Calculated properties

r2SCAN meta-GGA run on Cu2BaBSe4 (I-42m, no. 121) finished: Bader volume averaged over Ba sites = 24.6 Å³, Bader volume averaged over Cu sites = 16.2 Å³, Bader volume averaged over B sites = 6.6 Å³, Bader volume averaged over Se sites = 27.3 Å³
r2SCAN meta-GGA run on GaCuNi14 (Amm2, no. 38) finished: Bader volume averaged over Ni sites = 10.7 Å³, Bader volume averaged over Cu sites = 10.6 Å³, Bader volume averaged over Ga sites = 10.9 Å³
r2SCAN+rVV10 run on Bi3Se4 (R-3m, no. 166) finished: Bader volume averaged over Bi sites = 25.9 Å³, Bader volume averaged over Se sites = 31.4 Å³
r2SCAN meta-GGA run on ZnAuBa (C2/m, no. 12) finished: Bader volume averaged over Ba sites = 28.6 Å³, Bader volume averaged over Au sites = 30.9 Å³, Bader volume averaged over Zn sites = 22.8 Å³
r2SCAN meta-GGA run on Sc2RhCu (Pmma) finished: Bader volume averaged over Sc sites = 10.8 Å³, Bader volume averaged over Rh sites = 24.2 Å³, Bader volume averaged over Cu sites = 21.3 Å³
r2SCAN+rVV10 run on C8H14O10 (P2_1/c, no. 14) finished: Bader volume averaged over C sites = 6.1 Å³, Bader volume averaged over H sites = 3.5 Å³, Bader volume averaged over O sites = 16.8 Å³
r2SCAN meta-GGA run on RhLa2Ca2 (P4/mmm, no. 123) finished: Bader volume averaged over Ca sites = 29.7 Å³, Bader volume averaged over La sites = 40.3 Å³, Bader volume averaged over Rh sites = 43.8 Å³
r2SCAN meta-GGA run on Sc7Fe2Se2 (Imm2) finished: Bader volume averaged over Sc sites = 13.7 Å³, Bader volume averaged over Fe sites = 32.6 Å³, Bader volume averaged over Se sites = 29.5 Å³
r2SCAN meta-GGA run on CoFe3 (Cmcm, no. 63) finished: Bader volume averaged over Fe sites = 11.3 Å³, Bader volume averaged over Co sites = 11.9 Å³
r2SCAN meta-GGA run on Al5PdTi4 (P4/mmm, no. 123) finished: Bader volume averaged over Ti sites = 13.0 Å³, Bader volume averaged over Pd sites = 21.3 Å³, Bader volume averaged over Al sites = 16.8 Å³
r2SCAN meta-GGA run on TiEuN2 (Pmmn, no. 59) finished: Bader volume averaged over Eu sites = 18.1 Å³, Bader volume averaged over Ti sites = 7.9 Å³, Bader volume averaged over N sites = 14.6 Å³
r2SCAN meta-GGA run on Ag8BaAs4 (I4/m, no. 87) finished: Bader volume averaged over Ba sites = 29.6 Å³, Bader volume averaged over Ag sites = 18.4 Å³, Bader volume averaged over As sites = 25.0 Å³
r2SCAN meta-GGA run on InZnPtRh (Pmmm, no. 47) finished: Bader volume averaged over Rh sites = 17.1 Å³, Bader volume averaged over Pt sites = 19.6 Å³, Bader volume averaged over Zn sites = 11.2 Å³, Bader volume averaged over In sites = 13.8 Å³
r2SCAN meta-GGA run on NaLi4F6 (Cmcm) finished: Bader volume averaged over Na sites = 7.4 Å³, Bader volume averaged over Li sites = 2.8 Å³, Bader volume averaged over F sites = 13.7 Å³
r2SCAN meta-GGA run on Tl2NiC4N4 (P2_1/c, no. 14) finished: Bader volume averaged over Tl sites = 30.1 Å³, Bader volume averaged over Ni sites = 10.8 Å³, Bader volume averaged over C sites = 11.2 Å³, Bader volume averaged over N sites = 20.8 Å³
r2SCAN meta-GGA run on Pd4BiAs2 (P42/mnm) finished: Bader volume averaged over Pd sites = 17.6 Å³, Bader volume averaged over Bi sites = 22.3 Å³, Bader volume averaged over As sites = 16.1 Å³
r2SCAN meta-GGA run on Zn3Mg6Sr (P2_1/m, no. 11) finished: Bader volume averaged over Sr sites = 21.8 Å³, Bader volume averaged over Mg sites = 11.4 Å³, Bader volume averaged over Zn sites = 43.9 Å³
r2SCAN meta-GGA run on Ga2Ni9As (P4/mmm, no. 123) finished: Bader volume averaged over Ni sites = 10.8 Å³, Bader volume averaged over Ga sites = 10.9 Å³, Bader volume averaged over As sites = 13.8 Å³
r2SCAN meta-GGA run on Heusler InAg2Ho finished: Bader volume averaged over Ho sites = 16.3 Å³, Bader volume averaged over Ag sites = 22.1 Å³, Bader volume averaged over In sites = 22.1 Å³
r2SCAN meta-GGA run on Ga2Mg3 (R-3c, no. 167) finished: Bader volume averaged over Mg sites = 8.0 Å³, Bader volume averaged over Ga sites = 38.4 Å³
r2SCAN meta-GGA run on W5Nb (Cmmm, no. 65) finished: Bader volume averaged over Nb sites = 13.5 Å³, Bader volume averaged over W sites = 16.7 Å³
r2SCAN+U+rVV10 run on Mo2OCl8 (C2/m, no. 12) finished: Bader volume averaged over Mo sites = 11.2 Å³, Bader volume averaged over O sites = 13.6 Å³, Bader volume averaged over Cl sites = 30.1 Å³
r2SCAN meta-GGA run on Hf2Al3C4 (P63/mmc) finished: Bader volume averaged over Hf sites = 11.5 Å³, Bader volume averaged over Al sites = 4.1 Å³, Bader volume averaged over C sites = 17.5 Å³
r2SCAN+rVV10 run on VS2 (P63mc) finished: Bader volume averaged over V sites = 8.8 Å³, Bader volume averaged over S sites = 22.0 Å³
r2SCAN+rVV10 run on CH6N6O (P21/c) finished: Bader volume averaged over C sites = 4.3 Å³, Bader volume averaged over H sites = 2.7 Å³, Bader volume averaged over O sites = 15.9 Å³, Bader volume averaged over N sites = 12.5 Å³
r2SCAN meta-GGA run on Ni3Cr (I4/mmm, no. 139) finished: Bader volume averaged over Cr sites = 9.6 Å³, Bader volume averaged over Ni sites = 11.4 Å³
r2SCAN meta-GGA run on Ta2O5 (Cm) finished: Bader volume averaged over Ta sites = 9.2 Å³, Bader volume averaged over O sites = 13.5 Å³
r2SCAN meta-GGA run on Ni2AgGa2 (P4/mbm) finished: Bader volume averaged over Ni sites = 12.4 Å³, Bader volume averaged over Ag sites = 16.3 Å³, Bader volume averaged over Ga sites = 12.6 Å³
r2SCAN meta-GGA run on GaFeNd3Se7 (P6_3, no. 173) finished: Bader volume averaged over Nd sites = 19.8 Å³, Bader volume averaged over Fe sites = 12.0 Å³, Bader volume averaged over Ga sites = 13.4 Å³, Bader volume averaged over Se sites = 30.7 Å³
r2SCAN+U run on MnNa6F12 (P-1, no. 2) finished: Bader volume averaged over Na sites = 8.3 Å³, Bader volume averaged over Mn sites = 6.2 Å³, Bader volume averaged over F sites = 16.0 Å³
r2SCAN meta-GGA run on CuCaSF (P4/nmm, no. 129) finished: Bader volume averaged over Ca sites = 11.9 Å³, Bader volume averaged over Cu sites = 12.3 Å³, Bader volume averaged over S sites = 23.3 Å³, Bader volume averaged over F sites = 12.5 Å³
r2SCAN meta-GGA run on NbK2O3F (I4mm, no. 107) finished: Bader volume averaged over K sites = 18.7 Å³, Bader volume averaged over Nb sites = 9.1 Å³, Bader volume averaged over O sites = 14.8 Å³, Bader volume averaged over F sites = 16.1 Å³